crystal; symmetry; case; functional; energy relative to the unstrained cell [meV/atom]; mean in-plane stress, positive in tension [GPa]
Ga6AlN7; C2/m; (100)-plane biaxial strain: +1%; SevenNet-l3i5 (machine-learned potential); 1.332; 2.159